Q: What does LDA give for a two-dimensional structure of trigonal ordered Sn₀.₇₅Ge₀.₂₅Se₂ (No. 164) (1 layer)?
A: The direction-averaged hole mass m_h (harmonic mean) is 0.320 mₑ.

Task: estimate the PET-OMat-S (machine-learned potential) result for a Zr substitutional on Hf in trigonal AlNbHfC (No. 164) (1 in 8).
Answer: ΔE_sub 0.09 eV

Q: What does GGA-PBEsol give for the (0001) surface of ScCd3 (P63/mmc) (4.8 Å film)?
A: The work function Φ is 4.12 eV.

Task: estimate the GGA-PBE result for rhombohedral NiCoSi₄ (11-20) (No. 166) (5.7 Å film).
Answer: avg. NN distance r_NN 2.313 Å, z_max − z_min of the slab's atomic positions 3.876 Å and shortest interatomic distance d_min 2.296 Å

Q: What does GGA-PBE give for trigonal GaMoSi (0001) (No. 153) (11.0 Å film)?
A: The work function Φ is 4.11 eV.

Task: estimate the GGA-PBE result for hexagonal MoHfN₂ (No. 187).
Answer: D(E) averaged from about 0.4 eV below to about 0.4 eV above E_F 0.290 states/eV per atom

Task: estimate the GGA-PBE result for hexagonal tantalum disilicide (0001) (8.7 Å film) (remark: doubtful: it includes the strain energy of another functional's geometry).
Answer: surface energy 2.31 J m⁻²

Q: What does TPSS give for a two-dimensional structure of monoclinic TlAuI₄ (No. 14) (1 layer)?
A: The ionization potential is 6.01 eV.

Task: estimate the GGA-PBE result for MgLa6Al (P4/mmm).
Answer: D(E) averaged from about 0.4 eV below to about 0.4 eV above E_F 1.224 states/eV per atom

Task: estimate the HSE result for hexagonal Ba₃S₂Se (No. 187).
Answer: calculated width of the largest electronic gap close to E_F 3.031 eV and calculated energy gap between occupied and unoccupied states 3.031 eV

Task: estimate the r2SCAN+rVV10 result for orthorhombic silver(I) nitrite (AgNO₂) (No. 44).
Answer: calculated width of the largest electronic gap close to E_F 1.321 eV and calculated energy gap between occupied and unoccupied states 1.321 eV

Task: estimate the PBE+D3(BJ) result for a two-dimensional structure of orthorhombic TiZrN₂Cl₂ (No. 25) (1 layer) (remark: doubtful).
Answer: ionization potential 6.24 eV